formula	space group	case	functional	remark	result
triclinic CuTiPSe5	P-1, #2	Se self-interstitial	HSE	-	ε(2+/+) − Ev 0.31 eV; Ec − ε(2+/+) 0.62 eV; ε(+/0) − Ev 0.42 eV; donor ionization energy (+/0) 0.51 eV
α-quartz silicon(IV) oxide	-	defect pair of a Cu interstitial defect and C on the Si site	HSE	the host may rearrange around C_Si–Cu_i(-1); C_Si–Cu_i can rearrange into a lower defect	spin magnetic moment in the -1 charge state 0 μ_B
InAsO4·H2O	P-1	(010) surface, ending in O over H, from the bulk band edges	r²SCAN	-	electron affinity 4.23 eV
hexagonal Cs3B6H12Se4Br	P6_3mc, #186	F on the Se site, Wyckoff 6c, x = 0.23, y = 0.77, z = 0.6	r2SCAN with HSE06 band edges	-	ZPL (e⁻ capture at q = 0) 3.16 eV; reorganization energy for electron capture by the q = 0 defect 1.12 eV; average phonon energy for electron capture in charge state 0 89 meV; configuration-coordinate crossing-point barrier for electron capture by the 0 charge state 0.93 eV; PL band maximum ħω_max for radiative capture of a CBM electron in charge state 0 2.04 eV; emission linewidth at 300 K for electron capture by the 0 charge state 0.77 eV
monoclinic distrontium divanadate(010)	C2/m, #12	outermost layer Sr, subsurface 2 O, from the bulk band edges	HSE	-	IP 6.21 eV
monoclinic platinum(IV) pyrophosphate(11-1)	P2_1/c, #14	outermost layer O, subsurface O (out of 3 O), O, P, PO2, O, 2 O (out of 3 O) and O, from the bulk band edges	r²SCAN	-	IP 9.64 eV
orthorhombic PbUO2(SeO3)2	Pmc2_1, #26	O vacancy defect, Wyckoff 4c, x = 0.35, y = 0.35, z = 0.61	r2SCAN with HSE06 band edges	further charges may be stable	ZPL for capture of a valence-band hole (initial charge state 0) 1.86 eV; lattice relaxation energy for hole capture by the 0 charge state 1.06 eV; mean energy of the phonons coupled to hole capture by a centre of charge 0 50 meV; classical barrier ΔEb for non-radiative hole capture in the 0 charge state 0.15 eV; luminescence peak if a centre of charge 0 captures a hole radiatively 0.81 eV; free-to-bound emission linewidth at 300 K (hole capture in charge state 0) 0.63 eV
cubic dicesium hexachloroiridate(110)	Fm-3m, #225	outermost layer 2 Cl, subsurface Cs2IrCl2, from the bulk band edges	r2SCAN+rVV10	-	electron affinity 6.12 eV
orthorhombic CdZn4Te4S	Imm2, #44	neutral Cd vacancy defect, under cadmium-rich conditions	r2SCAN+rVV10	-	energy of formation 2.69 eV
cubic Y3InN(100)	Pm-3m, #221	outermost layer Y2N, subsurface YIn	r²SCAN	-	work function Φ 3.15 eV
cubic cadmium(II) telluride	-	Cr on the Cd site	r2SCAN+rVV10 with HSE06 band edges	-	ZPL (e⁻ capture at q = +1) 1.18 eV; reorganization energy for electron capture by the q = +1 defect 0.18 eV; average phonon energy for electron capture in charge state +1 15 meV; lower limit on the Huang–Rhys factor for electron capture by a center of charge +1 12.4; configuration-coordinate crossing-point barrier for electron capture by the +1 charge state 1.38 eV; PL band maximum ħω_max for radiative capture of a CBM electron in charge state +1 1.00 eV
monoclinic zirconium triselenide	P2_1/m, #11	Sb on the Se site, on the 2e position, fractional coordinates 0.61, 0.25, 0.83	r2SCAN+rVV10 with HSE06 band edges	-	number of unpaired electrons in the +3 charge state 0.00; number of unpaired electrons in the +2 charge state 1; number of unpaired electrons in the +1 charge state 0.00; number of unpaired electrons in the 0 charge state 1; number of unpaired electrons in the -1 charge state 0.00
RuAl2	Fddd	B on Al's site, in the growth that favours it most	r2SCAN with HSE06 band edges	-	formation energy (EF = Eg/2) 1.43 eV
SnB4O7	Pmn21	Sb on Sn's site	r2SCAN with HSE06 band edges	further charges may be stable	number of unpaired electrons in the +1 charge state 0.00; number of unpaired electrons in the 0 charge state 1; number of unpaired electrons in the -1 charge state 0.00
triclinic MnSeO4·5H2O(01-1)	P-1, #2	outermost layer H (out of OH2), subsurface H, O, OH (out of O2H), H, O (out of O2H), O, SeH2, OH (out of OH2) and H	r2SCAN+U+rVV10	-	specific surface energy 0.30 J m⁻²
diamond-cubic germanium	-	Zn(i) migration, +2 charge state	RPA+ on HSE06's orbitals	The program warned of gap_may_close	3D migration barrier 0.24 eV